Calculated properties

1. SnSi3 (R3m): r2SCAN cell volume per atom 23.5 Å³ per atom
2. CrB-type NbB (Cmcm, #63), uniaxial strain ∥ [010]: +1%: PBEsol longest B bond length in the first coordination shell 1.874 Å, average lateral strain -0.191 %